Calculations on Be_Ga-V_Ga in wurtzite gallium(III) nitride (charge -2, spin 1, about C1 symmetry, nucleus: Be with 4 N at 1.76 to 1.82 Å, part of the defect, 1.76 Å from the atom with the most spin) with PBEsol on HSE06 geometries yield a ⁹Be Fermi contact parameter of 1.81 MHz, a ⁹Be anisotropic hyperfine parameter b (A∥ = a + 2b) of -0.50 MHz, a ⁹Be quadrupole coupling constant of 0.19 MHz and a ∫(ρ↑ − ρ↓) dV over the atom's Voronoi cell of -0.002 electrons.